Relaxed structures from a DFT study of the reaction O-Si(NMe2)3* + H2O → O-Si(NMe2)2(OH)* + HNMe2 (co-reactant's ligand exchange; following O-H* + Si(NMe2)4 → O-Si(NMe2)3* + HNMe2; the grafted Si is bonded to one O of the surface) on α-cristobalite SiO2(101) with 4.9 single silanols per nm²

They can include metastable forms, forms that only their symmetry keeps from distorting, and reference structures, such as a clean host or a free molecule. Many lattices were held, and may come from another functional. Learned potentials proposed many of the starting structures, and made any amorphous part.

A slab (4 C, 28 H, 2 N, 65 O and 33 Si atoms), relaxed in r2SCAN+rVV10 with the first 40 atoms held:
132
Lattice="12.8567 0 0 -2.0524 12.6918 0 0 0 25" pbc="T T F"
H 7.08 2.814 6
H 3.353 5.987 6
H -0.375 9.16 6
H 8.755 12.333 6
H 1.73 0.184 6.474
H 10.859 3.357 6.474
H 7.132 6.53 6.474
H 3.405 9.703 6.474
O 5.86 1.102 7.332
O 2.133 4.275 7.332
O 11.262 7.448 7.332
O 7.535 10.621 7.332
Si 6.589 2.542 7.355
Si 2.862 5.715 7.355
Si -0.866 8.888 7.355
Si 8.264 12.061 7.355
Si 2.254 0.294 7.843
O 9.266 0.518 7.774
Si 11.383 3.467 7.843
O 5.539 3.691 7.774
Si 7.656 6.64 7.843
O 1.812 6.864 7.774
Si 3.929 9.813 7.843
O 10.942 10.037 7.774
O 0 2.816 7.898
O 9.129 5.989 7.898
O 5.402 9.162 7.898
O 1.675 12.335 7.898
Si 5.232 0.017 8.345
O 2.383 1.84 8.29
Si 1.505 3.19 8.345
O 11.512 5.013 8.29
Si 10.634 6.363 8.345
O 7.785 8.186 8.29
Si 6.907 9.536 8.345
O 4.058 11.358 8.29
O 7.806 2.577 8.414
O 4.078 5.75 8.414
O 0.351 8.923 8.414
O 9.48 12.096 8.414
Si 10.775 11.238 8.848
Si 9.109 1.721 8.851
O 10.409 2.678 8.865
Si 5.378 4.891 8.853
O 6.68 5.848 8.865
Si 1.651 8.065 8.854
O 2.953 9.022 8.867
O -0.773 12.187 8.869
O 5.237 0.642 9.836
O 1.542 3.84 9.819
O 10.676 7.015 9.818
O 6.909 10.18 9.827
O 5.195 4.303 10.347
O 10.521 10.66 10.333
O 8.943 1.148 10.352
O 1.467 7.483 10.352
O 0.151 2.125 11.225
O 9.223 5.332 11.202
Si 4.607 0.404 11.302
Si 0.895 3.566 11.265
Si 10.007 6.748 11.254
O 5.491 8.511 11.265
Si 6.274 9.929 11.287
O 1.77 11.677 11.302
O -0.152 4.748 11.608
O 8.984 7.945 11.6
O 3.595 1.608 11.669
O 5.26 11.126 11.669
Si 11.06 10.826 11.848
Si 9.448 1.37 11.877
Si 5.692 4.515 11.876
Si 1.949 7.675 11.888
O -0.329 10.17 11.962
O 10.918 0.753 12.119
O 7.169 3.904 12.105
O 3.423 7.071 12.129
O 5.814 6.083 12.236
O 9.567 2.937 12.253
Si 8.71 4.301 12.349
O 2.049 9.238 12.288
O -1.637 12.384 12.256
O 5.794 0.423 12.402
Si 12.473 1.094 12.364
O 2.055 3.613 12.387
O 11.168 6.755 12.383
Si 4.97 7.452 12.383
O 7.46 9.945 12.385
Si 1.178 10.596 12.352
Si -0.375 5.883 12.743
O 8.397 0.604 12.83
Si 3.369 2.757 12.797
O 4.657 3.739 12.846
O 0.902 6.875 12.833
Si 8.762 9.064 12.752
O 10.045 10.049 12.842
Si 5.084 12.289 12.785
O -0.141 1.775 13.826
O 8.924 5.01 13.805
O 1.23 11.226 13.826
O 5.162 8.089 13.865
H 0.774 1.761 14.15
O 2.996 2.127 14.238
H 9.824 4.958 14.158
O -0.732 5.177 14.168
H 6.074 8.21 14.167
O 8.417 8.334 14.166
H -0.343 4.311 14.341
H 8.709 7.42 14.269
O 4.923 11.711 14.291
H 4.324 10.96 14.477
H 3.616 1.516 14.693
H -1.012 11.938 14.743
H 1.613 8.753 14.93
H 5.469 0.181 15.102
O 4.561 0.215 15.446
H 3.225 8.199 15.403
Si 1.715 11.457 15.361
C 2.394 8.852 15.686
N 2.855 10.241 15.779
C -0.988 11.92 15.833
H 0.812 0.235 16.199
H -1.774 11.235 16.176
N 0.313 11.484 16.305
H 1.982 8.507 16.645
H 4.73 9.814 16.635
C 3.832 10.404 16.852
H 4.129 11.45 16.95
H 3.437 10.06 17.819
C 0.408 11.445 17.753
H 1.381 11.06 18.068
H -0.364 10.785 18.169
H 0.277 12.44 18.202

A slab (4 C, 28 H, 2 N, 65 O and 33 Si atoms), relaxed in r2SCAN+rVV10 with the first 40 atoms held:
132
Lattice="12.8567 0 0 -2.0524 12.6918 0 0 0 25" pbc="T T F"
H 7.08 2.814 6
H 3.353 5.987 6
H -0.375 9.16 6
H 8.755 12.333 6
H 1.73 0.184 6.474
H 10.859 3.357 6.474
H 7.132 6.53 6.474
H 3.405 9.703 6.474
O 5.86 1.102 7.332
O 2.133 4.275 7.332
O 11.262 7.448 7.332
O 7.535 10.621 7.332
Si 6.589 2.542 7.355
Si 2.862 5.715 7.355
Si -0.866 8.888 7.355
Si 8.264 12.061 7.355
Si 2.254 0.294 7.843
O 9.266 0.518 7.774
Si 11.383 3.467 7.843
O 5.539 3.691 7.774
Si 7.656 6.64 7.843
O 1.812 6.864 7.774
Si 3.929 9.813 7.843
O 10.942 10.037 7.774
O 0 2.816 7.898
O 9.129 5.989 7.898
O 5.402 9.162 7.898
O 1.675 12.335 7.898
Si 5.232 0.017 8.345
O 2.383 1.84 8.29
Si 1.505 3.19 8.345
O 11.512 5.013 8.29
Si 10.634 6.363 8.345
O 7.785 8.186 8.29
Si 6.907 9.536 8.345
O 4.058 11.358 8.29
O 7.806 2.577 8.414
O 4.078 5.75 8.414
O 0.351 8.923 8.414
O 9.48 12.096 8.414
Si 10.774 11.237 8.847
Si 9.11 1.72 8.854
O 10.409 2.678 8.865
Si 5.379 4.893 8.852
O 6.681 5.85 8.865
Si 1.651 8.064 8.853
O 2.952 9.023 8.867
O -0.773 12.186 8.87
O 5.23 0.637 9.838
O 1.53 3.83 9.823
O 10.679 7.015 9.818
O 6.916 10.19 9.823
O 1.471 7.468 10.345
O 10.507 10.65 10.326
O 8.953 1.148 10.359
O 5.202 4.319 10.352
O 9.24 5.318 11.2
O 5.475 8.519 11.229
Si 4.598 0.424 11.309
O 0.148 2.129 11.268
Si 0.89 3.571 11.277
Si 10.009 6.742 11.252
Si 6.27 9.93 11.274
O 1.753 11.703 11.332
O -0.159 4.756 11.611
O 8.968 7.929 11.589
O 3.602 1.643 11.664
O 5.257 11.125 11.669
Si 11.055 10.81 11.838
Si 9.45 1.361 11.889
Si 5.699 4.539 11.879
Si 1.948 7.678 11.878
O -0.336 10.148 11.934
O 10.92 0.75 12.149
O 7.173 3.923 12.115
O 3.425 7.08 12.134
O 5.826 6.109 12.243
O 2.056 9.246 12.246
O -1.638 12.363 12.247
O 9.558 2.927 12.272
Si 1.162 10.589 12.35
O 5.798 0.457 12.398
Si 12.482 1.075 12.392
O 2.058 3.643 12.389
Si 8.718 4.301 12.357
O 11.163 6.763 12.387
Si 4.97 7.472 12.366
O 7.446 9.93 12.386
Si -0.375 5.895 12.744
Si 8.752 9.047 12.742
O 8.394 0.586 12.836
Si 3.375 2.791 12.797
O 4.658 3.778 12.847
O 0.902 6.886 12.828
O 10.037 10.029 12.83
Si 5.063 12.293 12.774
O 8.94 5.021 13.807
O 5.192 8.158 13.83
O 1.207 11.156 13.838
O -0.108 1.709 13.869
H 0.806 1.633 14.193
O 3.02 2.167 14.24
H 9.842 4.967 14.156
O -0.732 5.196 14.173
H 6.103 8.14 14.16
O 8.405 8.316 14.156
H 8.715 7.406 14.263
O 4.789 11.666 14.257
H -0.291 4.365 14.382
H 4.915 10.716 14.37
H 3.626 1.523 14.673
H 2.832 9.331 14.692
H -1.234 10.585 15.129
H 3.24 12.637 15.221
Si 1.28 11.601 15.399
O 4.387 0.186 15.476
H 10.617 12.003 15.459
C 2.706 9.241 15.772
C -1.392 11.411 15.826
N -0.199 12.237 15.928
H 2.363 8.219 15.981
H 3.695 9.356 16.244
N 1.753 10.217 16.264
H 0.88 1.311 16.533
H -1.675 10.981 16.799
C 1.702 0.655 16.85
H 2.614 1.25 16.895
C 1.547 10.136 17.698
H 1.464 0.308 17.869
H 1.186 9.137 17.977
H 0.799 10.867 18.017
H 2.473 10.326 18.261

A slab (4 C, 28 H, 2 N, 65 O and 33 Si atoms), relaxed in r2SCAN+rVV10 with the first 40 atoms held:
132
Lattice="12.8567 0 0 -2.0524 12.6918 0 0 0 25" pbc="T T F"
H 7.08 2.814 6
H 3.353 5.987 6
H -0.375 9.16 6
H 8.755 12.333 6
H 1.73 0.184 6.474
H 10.859 3.357 6.474
H 7.132 6.53 6.474
H 3.405 9.703 6.474
O 5.86 1.102 7.332
O 2.133 4.275 7.332
O 11.262 7.448 7.332
O 7.535 10.621 7.332
Si 6.589 2.542 7.355
Si 2.862 5.715 7.355
Si -0.866 8.888 7.355
Si 8.264 12.061 7.355
Si 2.254 0.294 7.843
O 9.266 0.518 7.774
Si 11.383 3.467 7.843
O 5.539 3.691 7.774
Si 7.656 6.64 7.843
O 1.812 6.864 7.774
Si 3.929 9.813 7.843
O 10.942 10.037 7.774
O 0 2.816 7.898
O 9.129 5.989 7.898
O 5.402 9.162 7.898
O 1.675 12.335 7.898
Si 5.232 0.017 8.345
O 2.383 1.84 8.29
Si 1.505 3.19 8.345
O 11.512 5.013 8.29
Si 10.634 6.363 8.345
O 7.785 8.186 8.29
Si 6.907 9.536 8.345
O 4.058 11.358 8.29
O 7.806 2.577 8.414
O 4.078 5.75 8.414
O 0.351 8.923 8.414
O 9.48 12.096 8.414
Si 9.11 1.722 8.849
Si 1.647 8.064 8.848
O 10.409 2.68 8.863
Si 5.378 4.892 8.854
O 6.68 5.849 8.865
O 2.954 9.015 8.87
Si 10.778 11.239 8.85
O -0.772 12.189 8.867
O 5.257 0.617 9.848
O 1.543 3.846 9.814
O 10.683 7.016 9.817
O 6.901 10.155 9.84
O 8.95 1.153 10.348
O 1.41 7.465 10.33
O 10.548 10.667 10.342
O 5.191 4.321 10.356
O 0.171 2.102 11.209
O 9.202 5.344 11.183
Si 10.002 6.749 11.247
Si 4.636 0.371 11.319
Si 0.892 3.551 11.253
O 5.468 8.523 11.316
Si 6.273 9.935 11.311
O 1.779 11.655 11.313
O -0.174 4.714 11.602
O 8.988 7.952 11.589
O 3.615 1.584 11.656
O 5.288 11.153 11.688
Si 9.452 1.39 11.87
Si 5.686 4.52 11.887
Si 1.913 7.632 11.856
Si 11.074 10.832 11.863
O 3.387 6.996 12.025
O -0.316 10.174 12.005
O 10.922 0.767 12.112
O 7.164 3.914 12.11
O 9.58 2.961 12.233
Si 8.708 4.313 12.339
O 5.792 6.086 12.28
O 2.058 9.188 12.263
O -1.633 12.386 12.285
Si 12.476 1.095 12.364
O 2.062 3.608 12.367
O 11.156 6.73 12.384
Si 4.9 7.428 12.364
O 7.457 9.918 12.412
Si 1.21 10.565 12.366
O 5.788 0.388 12.451
Si -0.393 5.847 12.739
O 8.394 0.654 12.823
Si 3.37 2.742 12.76
O 4.653 3.725 12.847
O 0.886 6.836 12.823
Si 8.775 9.052 12.762
O 10.044 10.055 12.838
Si 5.113 12.297 12.841
O -0.143 1.813 13.811
O 8.919 5.033 13.79
O 4.909 8.048 13.878
O 1.364 11.168 13.857
H 0.768 1.78 14.144
O 2.959 2.097 14.199
H 9.813 4.971 14.156
O -0.732 5.129 14.163
H 8.688 7.358 14.216
O 8.503 8.305 14.179
H -0.427 4.219 14.274
H 5.763 8.3 14.253
O 5.088 11.719 14.332
H 3.484 1.371 14.555
H -1.098 8.439 14.695
H 3.575 9.176 14.671
H 4.421 11.074 14.653
H -0.998 10.187 14.939
O 3.3 9.93 15.221
Si 1.733 10.439 15.293
H 5 0.242 15.423
C -0.727 9.221 15.371
H 0.812 7.018 15.63
N 0.71 9.12 15.554
C 1.119 7.893 16.216
H 2.204 7.862 16.336
H -1.262 9.119 16.327
C 4.553 0.129 16.418
N 1.629 11.662 16.467
H 4.005 1.048 16.672
H 5.394 0.044 17.123
H 0.663 7.806 17.214
H 0.402 10.562 17.76
C 1.044 11.445 17.776
H 0.43 12.307 18.069
H 1.809 11.3 18.554

A slab (4 C, 28 H, 2 N, 65 O and 33 Si atoms), relaxed in r2SCAN+rVV10 with the first 40 atoms held:
132
Lattice="12.8567 0 0 -2.0524 12.6918 0 0 0 25" pbc="T T F"
H 7.08 2.814 6
H 3.353 5.987 6
H -0.375 9.16 6
H 8.755 12.333 6
H 1.73 0.184 6.474
H 10.859 3.357 6.474
H 7.132 6.53 6.474
H 3.405 9.703 6.474
O 5.86 1.102 7.332
O 2.133 4.275 7.332
O 11.262 7.448 7.332
O 7.535 10.621 7.332
Si 6.589 2.542 7.355
Si 2.862 5.715 7.355
Si -0.866 8.888 7.355
Si 8.264 12.061 7.355
Si 2.254 0.294 7.843
O 9.266 0.518 7.774
Si 11.383 3.467 7.843
O 5.539 3.691 7.774
Si 7.656 6.64 7.843
O 1.812 6.864 7.774
Si 3.929 9.813 7.843
O 10.942 10.037 7.774
O 0 2.816 7.898
O 9.129 5.989 7.898
O 5.402 9.162 7.898
O 1.675 12.335 7.898
Si 5.232 0.017 8.345
O 2.383 1.84 8.29
Si 1.505 3.19 8.345
O 11.512 5.013 8.29
Si 10.634 6.363 8.345
O 7.785 8.186 8.29
Si 6.907 9.536 8.345
O 4.058 11.358 8.29
O 7.806 2.577 8.414
O 4.078 5.75 8.414
O 0.351 8.923 8.414
O 9.48 12.096 8.414
Si 10.776 11.238 8.848
Si 9.109 1.72 8.851
O 10.409 2.678 8.865
Si 5.378 4.891 8.853
O 6.68 5.849 8.866
Si 1.652 8.065 8.853
O 2.954 9.023 8.868
O -0.773 12.187 8.869
O 5.239 0.642 9.836
O 1.54 3.838 9.82
O 10.676 7.012 9.82
O 6.91 10.181 9.826
O 5.194 4.301 10.346
O 1.469 7.48 10.349
O 10.526 10.657 10.333
O 8.943 1.145 10.351
O 0.142 2.131 11.231
O 9.22 5.336 11.211
Si 4.607 0.406 11.302
Si 0.892 3.568 11.267
Si 10.006 6.75 11.258
O 5.492 8.513 11.265
Si 6.273 9.932 11.286
O 1.765 11.682 11.297
O -0.149 4.756 11.609
O 8.986 7.95 11.602
O 3.596 1.611 11.667
O 5.258 11.129 11.665
Si 11.063 10.828 11.848
Si 9.446 1.367 11.876
Si 5.692 4.514 11.874
Si 1.953 7.677 11.882
O -0.327 10.171 11.971
O 10.915 0.747 12.124
O 7.167 3.9 12.107
O 3.426 7.069 12.128
O 9.567 2.934 12.249
O 5.816 6.082 12.232
O -1.634 12.387 12.249
O 2.057 9.242 12.273
Si 1.184 10.597 12.348
O 5.79 0.421 12.406
Si 12.47 1.093 12.367
O 2.052 3.612 12.39
Si 8.708 4.297 12.353
O 11.166 6.757 12.387
Si 4.973 7.45 12.381
O 7.46 9.951 12.384
Si -0.372 5.892 12.745
O 8.393 0.604 12.83
Si 3.368 2.758 12.797
O 4.654 3.743 12.845
O 0.903 6.886 12.831
Si 8.762 9.071 12.751
O 10.046 10.055 12.842
Si 5.083 12.287 12.786
O -0.143 1.764 13.832
O 8.92 4.995 13.814
O 1.255 11.222 13.823
O 5.166 8.084 13.865
H 0.774 1.755 14.15
O 2.997 2.127 14.239
H 9.821 4.942 14.165
O -0.723 5.19 14.174
H 6.079 8.218 14.159
O 8.412 8.347 14.168
H 8.725 7.442 14.288
O 4.928 11.707 14.291
H -0.309 4.34 14.361
H 4.32 10.965 14.489
H 3.618 1.516 14.693
H -0.991 11.94 14.734
H 1.687 8.746 14.906
H 5.472 0.194 15.095
O 4.566 0.222 15.445
Si 1.731 11.458 15.359
H 3.281 8.21 15.454
C 2.435 8.861 15.693
N 2.884 10.254 15.782
C -0.978 11.889 15.823
H -1.753 11.176 16.137
H 0.796 0.186 16.217
N 0.327 11.469 16.298
H 1.986 8.527 16.639
H 4.762 9.86 16.648
C 3.851 10.431 16.864
H 4.126 11.481 16.97
C 0.408 11.393 17.744
H 3.456 10.073 17.826
H -0.332 10.684 18.137
H 1.398 11.051 18.057
H 0.224 12.369 18.217

A slab (4 C, 28 H, 2 N, 65 O and 33 Si atoms), relaxed in r2SCAN+rVV10 with the first 40 atoms held:
132
Lattice="12.8567 0 0 -2.0524 12.6918 0 0 0 25" pbc="T T F"
H 7.08 2.814 6
H 3.353 5.987 6
H -0.375 9.16 6
H 8.755 12.333 6
H 1.73 0.184 6.474
H 10.859 3.357 6.474
H 7.132 6.53 6.474
H 3.405 9.703 6.474
O 5.86 1.102 7.332
O 2.133 4.275 7.332
O 11.262 7.448 7.332
O 7.535 10.621 7.332
Si 6.589 2.542 7.355
Si 2.862 5.715 7.355
Si -0.866 8.888 7.355
Si 8.264 12.061 7.355
Si 2.254 0.294 7.843
O 9.266 0.518 7.774
Si 11.383 3.467 7.843
O 5.539 3.691 7.774
Si 7.656 6.64 7.843
O 1.812 6.864 7.774
Si 3.929 9.813 7.843
O 10.942 10.037 7.774
O 0 2.816 7.898
O 9.129 5.989 7.898
O 5.402 9.162 7.898
O 1.675 12.335 7.898
Si 5.232 0.017 8.345
O 2.383 1.84 8.29
Si 1.505 3.19 8.345
O 11.512 5.013 8.29
Si 10.634 6.363 8.345
O 7.785 8.186 8.29
Si 6.907 9.536 8.345
O 4.058 11.358 8.29
O 7.806 2.577 8.414
O 4.078 5.75 8.414
O 0.351 8.923 8.414
O 9.48 12.096 8.414
Si 9.104 1.721 8.85
Si 5.381 4.894 8.844
Si 1.65 8.065 8.847
O 10.412 2.67 8.867
O 6.682 5.851 8.864
O 2.953 9.02 8.868
Si 10.776 11.237 8.85
O -0.774 12.191 8.87
O 5.222 0.646 9.837
O 1.548 3.788 9.846
O 10.705 6.999 9.825
O 6.927 10.176 9.829
O 8.891 1.161 10.349
O 5.205 4.298 10.327
O 1.449 7.469 10.335
O 10.539 10.654 10.336
O 9.335 5.219 11.174
Si 4.64 0.395 11.325
O 0.203 2.079 11.334
Si 0.965 3.512 11.321
Si 10.061 6.663 11.259
O 5.514 8.502 11.256
Si 6.31 9.909 11.297
O 1.817 11.658 11.316
O 8.99 7.809 11.624
O -0.104 4.682 11.668
O 5.32 11.107 11.711
O 3.627 1.578 11.753
Si 5.756 4.52 11.832
Si 2.006 7.644 11.843
Si 9.459 1.303 11.856
O -0.276 10.116 11.913
Si 11.098 10.749 11.851
O 10.93 0.644 11.951
O 7.223 3.863 12.01
O 3.469 6.991 12.002
O 5.909 6.088 12.187
O 9.617 2.854 12.309
Si 8.757 4.224 12.32
Si 4.993 7.412 12.339
O 2.117 9.199 12.26
Si 1.227 10.547 12.331
O -1.629 12.294 12.328
O 5.853 0.418 12.388
Si 12.451 0.984 12.355
O 2.12 3.565 12.442
O 11.217 6.663 12.396
O 7.507 9.859 12.386
Si 8.796 8.958 12.75
O 4.724 3.794 12.816
Si -0.287 5.857 12.761
O 0.981 6.853 12.825
O 10.092 9.923 12.807
Si 5.107 12.267 12.828
O 8.464 0.531 12.855
Si 3.482 2.766 12.866
O 8.897 4.975 13.768
O 5.04 8.005 13.845
O 1.311 11.136 13.826
O 12.606 1.498 13.904
H 12.44 2.425 14.106
H 9.739 4.865 14.225
O -0.528 5.172 14.23
H 8.616 7.293 14.215
H 5.884 8.311 14.197
O 8.518 8.254 14.19
O 4.909 11.667 14.315
O 3.433 2.273 14.384
H 11.476 8.441 14.59
H 0.364 8.732 14.627
H 2.878 1.528 14.697
H 4.008 11.628 14.653
H 1.073 0.483 14.827
H 0.148 5.328 14.895
C -0.574 8.926 15.155
Si 0.487 11.447 15.205
O 1.921 0.272 15.254
N -0.822 10.353 15.27
H 2.761 9.833 15.495
H 9.96 10.147 15.501
C 10.807 10.634 15.996
H 10.609 11.707 16.028
H -0.513 8.44 16.142
N 1.709 11.427 16.397
C 2.624 10.297 16.476
H 3.608 10.628 16.833
H 10.844 10.264 17.033
H 2.27 9.52 17.172
H 2.919 0.252 17.578
C 1.53 12.084 17.68
H 2.497 12.444 18.054
H 1.112 11.408 18.443
